* Au4Zn (space group R-3m), (10-11) surface, 10.0 Å film: r2SCAN+D4 work function 4.8 eV